* tetragonal CoNiCuAl3(110) surface (P4mm, no. 99), 8.1 Å thick film: PBEsol magnetic moment 0.03 μB per atom
* Ca2ScOsO6 (P21/c): HSE06 (remark: not the ground state) magnetic moment 0.30 μB per atom
* inverse Heusler Fe2CoAl(110) surface, 9.9 Å thick film: HISS (remark: doubtful: the cells may be in different spin or electronic states, so their differences needn't come from the stated change) magnetic moment 1.80 μB per atom
* rhombohedral NiPtO3(11-20) surface (R-3, no. 148), 7.7 Å thick film: HISS (remark: not the ground state) magnetic moment 0.27 μB per atom
* trigonal LiTiTe2(11-20) surface (P-3m1, no. 164), 9.7 Å thick film: LDA magnetic moment 0.03 μB per atom
* monoclinic Fe2SnF6 (C2/m, no. 12): LDA magnetic moment 0.89 μB per atom
* YbRu2Si2, (100)-cut slab, ~8 Å thick, outermost Ru replaced by Fe: PBEsol magnetic moment 0.43 μB per atom
* Fe2Pt2Ni3 (C2/m), (100) surface, 8.1 Å film: r²SCAN magnetic moment 1.35 μB per atom
* rhombohedral GdIn (R-3m, no. 166): HSE06 magnetic moment 3.63 μB per atom
* trigonal Fe2Ga3 (P-3m1, no. 164): optB86b-vdW magnetic moment 0.78 μB per atom
* MnFe2Al3, (101)-cut slab, thickness ≈ 8 Å, indexed as {310} in the underlying cubic cell, In substituted for the outermost Al: HSE06 magnetic moment 1.19 μB per atom
* rhombohedral PtFeO2(11-20) surface (R-3m, no. 166), 6.9 Å thick film: WC magnetic moment 0.89 μB per atom
* monoclinic V2OF4 (C2/c, no. 15): PBEsol magnetic moment 0.57 μB per atom
* FeRh2Al8, (001)-cut slab, ~11 Å thick, indexed on the ordered crystal's axes: HSE06 (remark: not the ground state) magnetic moment 0.10 μB per atom
* monoclinic In2MnZr2S6(010) surface (C2/m, no. 12), 16.3 Å thick film: r²SCAN (remark: not the ground state) magnetic moment 0.45 μB per atom
* cubic ScHfCuGa (F-43m, no. 216): PBEsol magnetic moment 0.09 μB per atom
* tetragonal Fe2PtNi(100) surface (I-4m2, no. 119), 7.3 Å thick film: PBEsol magnetic moment 1.72 μB per atom
* CrAlF6 (R-3), (11-20) surface, 5.0 Å film: r²SCAN+rVV10 magnetic moment 0.38 μB per atom
* monoclinic VAlO3(100) surface (P21/m, no. 11), 4.9 Å thick film: HSE06 (remark: not the ground state) magnetic moment 0.40 μB per atom
* rhombohedral Ag2RuBr6 (R-3, no. 148): LDA magnetic moment 0.22 μB per atom
* tetragonal VMoFe2(110) surface (P4/mmm, no. 123), 3.9 Å thick film: r²SCAN (remark: doubtful) magnetic moment 0.57 μB per atom
* Cu2FeAlO4 (P-3m1), (10-10) surface, 9.8 Å film: r²SCAN magnetic moment 0.62 μB per atom
* tetragonal TaCo6Ga (P4/mmm, no. 123): PBEsol (remark: doubtful) magnetic moment 0.66 μB per atom
* cubic TiMnFeAl(110) surface (F-43m, no. 216), 4.1 Å thick film: r²SCAN (remark: doubtful) magnetic moment 0.89 μB per atom